DFT results

BaCuRuAs2 [I-4m2], (100) slab, film 6.2 angstroms in thickness by MACE-MPA-0 (machine-learned potential) -> surface energy 0.7 J m-2